First-principles data

Calculations on a Fe₅Si(10-10) slab (space group P-3m1, no. 164) (slab thickness = 13.6 Å) with EV93 yield a WF of 3.68 eV.